Computed values

PBEsol+D3 predicts that La2 Mg1 S6 Si1 in #148 has a hole effective mass (harmonic mean over directions) of 0.533 m₀.

DFT-PBEsol gives brookite TiO2 in Pbca a hole effective mass (harmonic mean over directions) of 1.464 m₀. Measurements on TiO2 (anatase, I41/amd) find a hole mass of 0.8 m_e (298 K).

DFT-HSE06 gives orthorhombic tridymite (silica) in #20 (+2% uniaxial strain along [100], other dimensions held) (remark: doubtful) a hole effective mass (harmonic mean over directions) of 2.224 m₀.

rev-vdW-DF2 gives α-mercury sulfide a hole effective mass (harmonic mean over directions) of 1.158 m₀.

DFT-r2SCAN gives Cs1 Ga1 Se3 in #9 (+3% shear strain between [100] and [010]) a hole effective mass (harmonic mean over directions) of 1.520 m₀, an E_strained − E_unstrained of 0.798 meV/atom and a shear stress τ of 0.249 GPa.

vdW-DF-C09 predicts that Ba1 Sb3 in #14 (remark: doubtful: the gap is so narrow that the bands may be inverted) has a hole effective mass (harmonic mean over directions) of 0.312 m₀.

HSE06+D3(BJ) gives Br1 Cl1 I1 Y1 in #2 (+0.5% uniaxial strain along [010]) (remark: doubtful) a hole effective mass (harmonic mean over directions) of 3.595 m₀.

rev-vdW-DF2 predicts that Cl2 Sr2 Te1 in #164 (on the lattice of Ca2TeCl2) (remark: doubtful) has a hole effective mass (harmonic mean over directions) of 0.675 m₀.

DFT-r2SCAN predicts that ordered Mg0.25Cd0.75S0.75Te0.25 in #156 has a hole effective mass (harmonic mean over directions) of 0.360 m₀.

AM05 predicts that Ag1 Al1 Ba1 F6 in #149 (at 1.5 GPa) (remark: doubtful) has a hole effective mass (harmonic mean over directions) of 7.394 m₀.

r2SCAN+D3(BJ) gives n-decane (C10H22) (remark: doubtful) a hole effective mass (harmonic mean over directions) of 2.725 m₀.

rev-vdW-DF2 gives Cl4 K1 Sb1 in #12 a hole effective mass (harmonic mean over directions) of 1.421 m₀, a Voigt–Reuss–Hill shear modulus of 8.40 GPa, an E_Hill of 21.44 GPa and a Poisson's ratio (Hill) of 0.277.

DFT (LDA) predicts that Cd1 Se4 Te2 Zn5 in #157 (+1.6% biaxial strain in the (0001) plane) has a hole effective mass (harmonic mean over directions) of 0.191 m₀.

rVV10 predicts that monoclinic benzene (C6H6) (at 4 GPa) (remark: doubtful) has a hole effective mass (harmonic mean over directions) of 1.840 m₀.

DFT-PBEsol gives Ba1 O8 Ti1 V2 in #164 (remark: doubtful) a hole effective mass (harmonic mean over directions) of 2.161 m₀.

optB88-vdW predicts that Ag2 Br2 Cd1 I2 in #1 has a hole effective mass (harmonic mean over directions) of 0.644 m₀.

DFT-r2SCAN gives Br4 Cl1 In1 Rb2 in #107 (remark: doubtful) a hole effective mass (harmonic mean over directions) of 1.550 m₀.

rev-vdW-DF2 gives lead carbonate in #59 (at 2 GPa) (remark: doubtful) a hole effective mass (harmonic mean over directions) of 2.649 m₀.

DFT-r2SCAN predicts that BaCaMnO4 in I4mm (+1% uniaxial strain along [001]) (remark: doubtful) has a hole effective mass (harmonic mean over directions) of 1.357 m₀.

SCAN predicts that F1 H4 In1 Na2 O4 in #129 (remark: doubtful) has a hole effective mass (harmonic mean over directions) of 4.934 m₀.

EV93 gives NaBi2S3F in P21/m a hole effective mass (harmonic mean over directions) of 1.501 m₀.

r2SCAN+rVV10 predicts that lithium niobate-type magnesium titanate (+2% biaxial strain in the (0001) plane, other dimensions held) has a hole effective mass (harmonic mean over directions) of 2.209 m₀, an E_strained − E_unstrained of 11.35 meV/atom and an avg. in-plane stress (+ = tension) of 8.585 GPa.

r2SCAN+D3(BJ) gives GeGaSbSe in P3m1 a hole effective mass (harmonic mean over directions) of 0.244 m₀, a Voigt–Reuss–Hill shear modulus of 17.86 GPa, an E_Hill of 44.19 GPa, an elastic constant C11 of 95.82 GPa and an elastic constant C12 of 21.88 GPa.

DFT (LDA) predicts that Cl4 Li1 Lu1 in #88 (remark: doubtful) has a hole effective mass (harmonic mean over directions) of 1.691 m₀.

r2SCAN+D3(BJ)-ATM predicts that C2H6N4Se2 in #14 (at 1.5 GPa) has a hole effective mass (harmonic mean over directions) of 1.309 m₀.

DFT-PBEsol predicts that strontium metatantalate in #12 has a hole effective mass (harmonic mean over directions) of 1.177 m₀.

r2SCAN+D3(BJ) predicts that C24H20ClNO2Te2 in #2 (remark: doubtful) has a hole effective mass (harmonic mean over directions) of 4.875 m₀.

DFT-PBEsol gives GaInO3 in P2/m (remark: doubtful) a hole effective mass (harmonic mean over directions) of 1.851 m₀.

DFT-r2SCAN gives Hg3 Sb4 Sc2 in #215 a hole effective mass (harmonic mean over directions) of 0.137 m₀.

PBEsol+D3(BJ) predicts that C6H2B2Cl2S4 in #2 has a hole effective mass (harmonic mean over directions) of 1.212 m₀.

rev-vdW-DF2 gives Li2 Mo1 S4 in #121 a hole effective mass (harmonic mean over directions) of 1.402 m₀.

DFT-PBEsol gives zinc metasilicate in #38 (remark: doubtful) a hole effective mass (harmonic mean over directions) of 1.817 m₀.